Computed values

β-Si3N4, starting from the P63/m structure / r2SCAN meta-GGA (remark: doubtful: it includes the strain energy of another functional's geometry) / energy relative to the P31c structure -3.07 meV/atom
β-Ge3N4, initialized in the P63 phase / DFT-LDA / energy relative to the P31c structure 0.81 meV/atom
spinel Sn3N4 (Fd-3m, No. 227) / DFT (PBEsol) / energy relative to the P31c structure -151.8 meV/atom